Calculated properties

AlTiSiN (11-20) surface (#186), 4.2 Å slab by GGA-PBEsol (remark: doubtful: the cells may differ in a second way, such as a distortion that only some of them made, so their differences needn't come from the stated change) => surface energy 1.08 J/m2
AuAg2 (100) surface (#71), 10.0 Å slab by SevenNet-0 (machine-learned potential) => surface energy 0.84 J/m2
BaRhIrSn2 (100) surface (#119), 4.4 Å slab by HSE06 hybrid DFT (remark: doubtful: it includes the strain energy of another functional's geometry) => surface energy 0.99 J/m2
Mn2ZnC (11-20) surface (#166), 8.4 Å slab by PET-OMat-S (machine-learned potential) => surface energy 2.01 J/m2
SrPtPoO6 (11-20) surface (#149), 10.8 Å slab by GGA-PBEsol (remark: doubtful: the cell isn't fully relaxed) => surface energy 1.27 J/m2
Hg2ZnSe3 (11-20) surface (#156), 6.3 Å slab by r2SCAN meta-GGA => surface energy 0.25 J/m2
Al2WO6 (P-31m), (11-20) surface, 9.5 Å film by revTPSS (remark: doubtful: it includes the strain energy of another functional's geometry) => surface energy 1.42 J/m2
AgZnInSe3 (010) surface (#8), 4.1 Å slab by HSE06 hybrid DFT => surface energy 0.24 J/m2
CsBi2F7 (100) surface (#65), 7.3 Å slab by HSE06 hybrid DFT => surface energy 0.22 J/m2
MgIn2Ga2 (100) surface (#127), 7.2 Å slab by BEEF-vdW (remark: doubtful: it includes the strain energy of another functional's geometry) => surface energy 0.51 J/m2
CaLa2Zn (001) surface (#71), 12.3 Å slab by mBEEF (remark: doubtful: it includes the strain energy of another functional's geometry) => surface energy 0.92 J/m2
Hf6ZrTi2 (P6/mmm), (10-10) surface, 8.4 Å film by r2SCAN meta-GGA => surface energy 2.11 J/m2
Sr2AgAl (010) surface (#11), 9.3 Å slab by HSE06 hybrid DFT (remark: doubtful: it includes the strain energy of another functional's geometry) => surface energy 0.63 J/m2
FeRh2Al8 (001) surface (#71), 5.3 Å slab by r2SCAN meta-GGA (remark: not the ground state) => surface energy 1.83 J/m2
CdHg2S3 (100) surface (#44), 12.4 Å slab by Stillinger-Weber (force field) => surface energy 0.75 J/m2
Sc4AgCu (P4/mmm), (110) surface, 9.1 Å film by vdW-DF-cx (remark: doubtful: it includes the strain energy of another functional's geometry) => surface energy 1.42 J/m2
WMoAl2N4 (P3m1), (11-20) surface, 6.0 Å film by PET-MAD-S 1.6 (machine-learned potential) => surface energy 1.72 J/m2
BaSrPt (11-20) surface (#156), 6.6 Å slab by r2SCAN+D3(BJ) => surface energy 0.66 J/m2
Ga3Al2NP4 (010) surface (#8), 7.5 Å slab by SevenNet-0 (machine-learned potential) => surface energy 0.64 J/m2
BaAu2SiSe4 (001) surface (#23), 4.1 Å slab by TM (remark: doubtful: it includes the strain energy of another functional's geometry) => surface energy 0.41 J/m2
Ca2RuH6 (111) surface (#225), 4.1 Å slab by GGA-PBEsol => surface energy 0.58 J/m2
MoIr (110) surface (#123), 5.8 Å slab by r2SCAN meta-GGA => surface energy 3.43 J/m2
NbCuAl (110) surface (#107), 16.2 Å slab by r2SCAN meta-GGA => surface energy 1.95 J/m2
LiCN (Pnma), (110) surface, 10.1 Å film by LAK (remark: doubtful: it includes the strain energy of another functional's geometry) => surface energy 0.28 J/m2